Calculated properties

## CaNiSi (space group P4/nmm)
r2SCAN meta-GGA results
density of states within about 0.2 eV of the Fermi energy: 0.622 states/eV per atom

## Al$_4$As$_2$GaN$_3$ (space group C2)
r2SCAN meta-GGA results
volume per atom: 14.5 Å^3/atom

## LaSc$_3$ (space group P$\bar{6}$m2)
SevenNet-l3i5 (machine-learned potential) results
formation enthalpy: 0.07 eV per atom

## Mg$_2$S$_2$Se$_3$TeZn$_4$ (space group P1)
DFT (PBEsol) results
theoretical VBM–CBM gap: 1.84 eV